Calculated properties

1. ordered Sn0.3Si0.7 (R3m, no. 160), (0001) in-plane biaxial strain of -1.6%: r2SCAN (remark: without LO-TO splitting) highest zone-center phonon frequency 490 cm-1
2. Pt2AgCu3 (Pm, no. 6): EAM (force field) (remark: without LO-TO splitting) highest zone-center phonon frequency 243 cm-1